Computed values

- Cu3SbTe2S2 (space group Cmm2): PBEsol ΔHf -0.10 eV per atom